Crystal  Symmetry  System  Functional  Electrons' deformation potential [eV]
silver palladium oxide (Ag2PdO3)  P63cm, no. 185  -  strained cells' levels (r²SCAN, without spin-orbit coupling)  2.9
Ga5Sb4P  I-4  temperature: 900, bands: hse06, carriers: electrons, doping: 19  strained cells' levels (r²SCAN, without spin-orbit coupling)  8.5
Cd2Sn2SbP3  C2, no. 5  -  strained cells' levels (r²SCAN, without spin-orbit coupling)  5.5
InGaTeSe  R3m, no. 160  temperature: 300, bands: hse06, carriers: electrons, doping: 19  strained cells' levels (r²SCAN, without spin-orbit coupling)  2.5
cadmium zinc antimonide (CdZnSb2)  Pca21, no. 29  temperature: 600, bands: hse06, carriers: electrons, doping: 19  strained cells' levels (r²SCAN, without spin-orbit coupling)  2.1
sodium thallium indium sulfide (NaTl6In7S14)  R-3, no. 148  temperature: 600, bands: hse06, carriers: electrons, doping: 19  strained cells' levels (r²SCAN, without spin-orbit coupling)  2.1
Cu3Hg2Ga3Si4Te16  P-4  temperature: 600, bands: hse06, carriers: electrons, doping: 19  strained cells' levels (r²SCAN, without spin-orbit coupling)  3.6
Zn4SiO6  P3, no. 143  temperature: 300, bands: hse06, carriers: electrons, doping: 19  strained cells' levels (r²SCAN, without spin-orbit coupling)  3.9
LiTlPbO4  Imma  -  strained cells' levels (r²SCAN, without spin-orbit coupling)  2.1
cesium sodium tin antimonide (CsNa2Sn3Sb3)  P3m1, no. 156  temperature: 600, bands: hse06, carriers: electrons, doping: 19  strained cells' levels (r²SCAN, without spin-orbit coupling)  1.5
Se2S  P2/c, no. 13  temperature: 900, bands: hse06, carriers: electrons, doping: 19  strained cells' levels (r²SCAN, without spin-orbit coupling)  1.9
Ag2CdGeTe4  I-4, no. 82  temperature: 600, bands: hse06, carriers: electrons, doping: 19  strained cells' levels (r²SCAN, without spin-orbit coupling)  4.9